Simulation summary

crystal, space group, method, ρ [g/cm^3], decomposition energy (negative if stable) [meV/atom], atomisation energy per atom [eV atom⁻¹]
Cu2HgGeTe2S2, C2, r2SCAN+rVV10, 6.32, 57, 3.24